Computed values

octahedral-to-trigonal-bipyramidal conversion [MgCl(OH)(H2O)4] → [MgCl(OH)(H2O)3] in water (both S = 0), equation balanced using liquid H2O / r2SCAN-D4/SMD//B3LYP-D4 with no outer waters (remark: not checked against measurements) / standard free energy change ΔG° at 25 °C: 5.3 kJ mol⁻¹
amorphous InGaZnO4 generated with a cooling rate of 270 K/ps, O atom (bonded to 1 In, 1 Ga and 1 Zn; 3.64 Å from the defect) at interstitial H (charge -1; as a hydroxyl; nearest metals Ga at 2.4 Å, In at 2.6 Å, In at 2.6 Å, Zn at 3.0 Å and Ga at 3.2 Å) / r2SCAN (remark: such values missed their lab check; a learned potential made the glass; it may ionize in a larger cell; metals trap two of the electrons, and in HSE06 such forms are almost never as stable as charge +1; includes a lasting rearrangement of the glass; the sign means little, as η is near 1) / ¹⁷O quadrupolar coupling constant C_Q: -3.94 MHz / η (EFG): 0.94
uncovered (111) face of CoSi2 with a terminal silicon–cobalt–silicon trilayer, C atom (bonded to 2 H and O, and to Si of the surface) of intact adsorbed HCHO, at a coverage of 0.91/nm² / RPBE ΔSCF on r2SCAN+rVV10 geometries (remark: not checked against measurements) / ΔEB(C 1s) relative to C bound to 2 H and O in gaseous HCHO, after adding the work function Φ of the adsorbate-free surface: -4.40 eV
gaseous CoCl2(NH3), name: amminedichlorocobalt / ωB97M-V//ωB97X-D3(BJ) / Co 3d character of the orbital vacated on vertical ionization: 80 % / Cl 3p character of the orbital vacated on vertical ionization: 14 % / Co 4s character of the orbital vacated on vertical ionization: 5 % / RMS radius of the vertically ionized orbital: 1.2 angstrom
splitting of surface-bound Mo(NH3)Br into surface-bound Mo(NH2)Br and one hydrogen adatom on the (001) face of beta-Mo2N terminated by molybdenum and nitrogen / harmonic transition-state theory on r2SCAN+rVV10//rev-vdW-DF2 (remark: the same calculation in rev-vdW-DF2 missed its lab check on barriers) / log10 of the forward rate coefficient in s⁻¹ at 200 °C: 4.4 / log10 of the forward rate coefficient in s⁻¹ at 300 °C: 5.7 / log10 of the forward rate coefficient in s⁻¹ at 400 °C: 6.5
substitutional N on the O site in amorphous Ga-Zn-O (Ga:Zn = 2:1), at the position of a host O atom formerly bound to Ga (1.86 Å), Ga (1.92 Å) and Ga (2.02 Å) / r2SCAN (remark: a learned potential made the glass; not checked against measurements, and a related check on crystals missed; a single hole may be bound too weakly; one site in one model; includes a lasting rearrangement of the glass) / E_CBM - E(1+/0): 1.44 eV / E(1+/0) - E_VBM: 0.10 eV
gaseous ZnCp2, name: bis(cyclopentadienyl)zinc / PBE0-D3(BJ)//ωB97X-D3(BJ) (remark: not checked against measurements) / vertical ionization potential: 7.55 eV / first adiabatic ionization energy: 7.36 eV / adiabatic electron affinity (anion optimises to a rearranged structure): 0.53 eV / anion vertical detachment energy (after anion rearrangement): 1.80 eV
Cl/Si0.5Ge0.5(100)-(2×1) (two Cl per dimer, one on each atom), GeH4 adsorbed, 1.22 nm² supercell / transition-state theory on ωB97M-V//r2SCAN+rVV10 (remark: not checked against measurements; one random arrangement of the alloy) / Arrhenius activation energy for molecular desorption (250 °C): 0.05 eV / log10 k_des (k_des in s⁻¹) for desorption of the intact molecule at 150 °C: 12.7 / log10 k_des (k_des in s⁻¹) for desorption of the intact molecule at 250 °C: 12.8 / log10 k_des (k_des in s⁻¹) for desorption of the intact molecule at 350 °C: 12.9 / log10 k_des (k_des in s⁻¹) for desorption of the intact molecule at 450 °C: 12.9
the reaction CH3C(CH2)(CH3)N* → CH3C(CH2)CH3* + N* on Al-terminated Al3Ta(110) / r2SCAN+rVV10//rev-vdW-DF2 (remark: the same calculation in rev-vdW-DF2 missed its lab check) / forward activation barrier from the adsorbed reactant: 0.79 eV
clean ruthenium (0001) surface, reaction Hf(NMe2)4 → Hf(NMe2)3* + NMe2* (Hf(NMe2)4 = tetrakis(dimethylamido)hafnium) at a full inhibitor layer of methoxytrimethylsilane (bound by SiMe3(OMe) → SiC4H11O* + ½ H2; 2.5 per nm²), surface cell area 1.57 nm², p = 10 Pa / transition-state theory on rev-vdW-DF2//r2SCAN+rVV10 (remark: not checked against measurements; from a constrained structure, not a true saddle; the inhibitors move aside, over an unknown barrier; with estimated vibrations) / log10 k_fwd (k_fwd in s⁻¹, adsorbed reactant) at 250 °C: -4.3
MeOH adsorbed on hydroxylated β-Ga2O3(010), with 5.8 terminal OH and 5.8 bridging OH per nm², not dissociated, surface concentration 0.73E14 cm-2 / r2SCAN+rVV10 / d_min(O_ads-Ga_surf): 2.13 angstrom / shortest H-bond length, O-H···O, measured from the adsorbate's H to the acceptor O: 2.12 angstrom / maximum change in O–H bond length upon adsorption: 0.018 angstrom / maximum change in C–O bond length upon adsorption: 0.016 angstrom / maximum change in C–H bond length upon adsorption: -0.005 angstrom
gaseous CBr3I, name: tribromoiodomethane / binary-encounter-Bethe (BEB) theory on Hartree-Fock orbitals with an ωB97M-V threshold (remark: not checked against measurements) / Maxwellian EII rate coefficient at kT_e = 2 eV: 7.1e-16 m³/s / Maxwellian EII rate coefficient at kT_e = 3 eV: 5.4e-15 m³/s / Maxwellian EII rate coefficient at kT_e = 5 eV: 3.2e-14 m³/s / Maxwellian EII rate coefficient at kT_e = 10 eV: 1.5e-13 m³/s
Hf-doped Sr2TiO4 (Ruddlesden-Popper phase, 1 Ti replaced per 4 formula units), stress-free, space group P4/m, the ideal Ruddlesden-Popper cell's axes a ≤ b, single domain at 0 K and fixed strain / LDA (remark: the same calculation in r2SCAN+rVV10 missed its lab check) / b-axis relative permittivity between −1 and +1 MV/cm: 70.6 / b-axis polarisation at 1 MV/cm relative to zero field: 6.16 μC/cm2 / volumetric capacitive energy density at 1 MV cm⁻¹ along b: 2.94 J/cm³
In-Ga-Zn oxide (amorphous, 1:1:2 metal atomic ratio), In atom (with a share of the trapped electrons; neighbours O at 2.08, 2.26, 2.32 and 2.40 Å; nearest metal Zn at 2.64 Å; 3.47 Å from the defect) at interstitial H (charge -1; as a hydroxyl; nearest metals Zn at 2.3 Å, Zn at 2.4 Å, In at 2.5 Å, Ga at 2.6 Å and Ga at 2.8 Å) / LAK on r2SCAN geometries (remark: such values missed their lab check, which had only other elements; a learned potential made the glass; it may ionize in a larger cell; metals trap two of the electrons, and in HSE06 such forms are almost never as stable as charge +1) / ¹¹⁵In NMR quadrupolar coupling parameter C_Q: -419 MHz / η (EFG): 0.47
(2×1)-reconstructed Si(100) surface with each dimer atom capped by a single H, band of the antisymmetric B-Cl stretch of Cl bonded to B (one mode per cell) at the reacting site after the step Si-H* + BCl3 → Si-BCl2* + HCl, cell area 1.2 nm² / r2SCAN+rVV10 (remark: not checked against measurements; this method's intensities are noisy on Si and Ge, and weak ones by twofold or more; the product may have lower forms) / infrared intensity per cell for polarization perpendicular to the surface: 19 km/mol
the reaction Mo(CH2CHCH2)Cp(CO)2* → MoCp(CO)2* + CH2CHCH2* on Mo(111) / optB88-vdW//rev-vdW-DF2 (remark: this method puts whole depositions too far uphill) / energy change of the surface reaction, each species adsorbed on its own: -1.54 eV
gas-phase reaction Al(C2H5)2(CH3O) → Al(C2H5)2 + CH3O / optB88-vdW//PBE0-D3(BJ) (remark: not checked against measurements) / ΔrH(298 K): 459.4 kJ mol⁻¹
clean NiSi(010) surface (indexed in Pnma with b as the shortest axis), C atom (in C3H9Si; bonded to 3 H and Si; one of 3 alike) of reacted SiMe3Cl (split into C3H9Si (on Si) and Cl (on Si)), at a coverage of 0.89/nm² / r2SCAN+rVV10 (remark: the thin slab distorts; the surface is metastable, as it has a lower form; other products may be lower) / C-H bond distance: 1.09 angstrom / C-Si bond distance: 1.87 angstrom / vertical position with respect to the top non-H surface atom prior to adsorption: 3.0 angstrom
gas-phase CHClBr fragmenting into CHBr and atomic chlorine / CCSD(T)//ωB97X-D3(BJ) (remark: not checked against measurements; a ground state's spin is unsure; spin-contaminated) / 0 K bond dissociation energy: 3.59 eV
5-layer stack of GaSe in AbbA BccB CaaC AbbA BccB stacking, anion positions in capital letters, lowest atomic plane first / rev-vdW-DF2 (remark: not checked against measurements) / absolute VBM position (referenced to the vacuum above): -5.422 eV / CBM energy referenced to the top-surface vacuum level: -4.474 eV
Ti2N (space group P42/mnm), Co on N's site, rich limits set by the pure elements or spontaneous vacancies, ignoring other compounds / RPBE on r2SCAN geometries (remark: not checked against measurements) / Co impurity formation energy in the Ti-rich limit, referenced to bulk Co: 1.77 eV / Co impurity formation energy in the N-rich limit, referenced to bulk Co: 5.32 eV
the Σ3 (552)/(112)[1-10] asymmetric tilt grain boundary in CsCl-type IrAl / PBEsol (remark: not checked against measurements) / work of separation: 3.61 J m⁻²
the reaction Mo(CO)6* → Mo(CO)5* + CO* on Si-terminated tetragonal MoSi2(112) precovered with 15.7 Si per nm², 1.65 nm² cell / harmonic transition-state theory on RPBE//rev-vdW-DF2 (remark: the surface itself rearranges; the layer rearranges into a lower form than its reference; the barrier may be far too high, as the path may not begin at the reactant's lowest pose; the search may have missed a lower arrangement of the layer; the layer is metastable; the barrier may be far too high, as the top wasn't joined to the reactant; no saddle, as the path falls straight to the products) / log10 of the forward rate coefficient in s⁻¹ at 200 °C: 2.5 / log10 of the forward rate coefficient in s⁻¹ at 300 °C: 4.2 / log10 of the forward rate coefficient in s⁻¹ at 400 °C: 5.3 / log10 of the reverse rate constant in s⁻¹ at 300 °C, per site at unit coverages: 7.4
bare α-Al2O3(0001), ordered monolayer of the thiol C6HF5S (R-SH → RS* + H*, R = pentafluorophenyl, H* on a surface anion), 2.56 molecules per nm², 1 per cell / rev-vdW-DF2 (remark: this kind of calculation missed its lab check; such changes were mostly too negative) / change in work function after coating, taken as the vacuum-level step with band bending neglected: 0.60 eV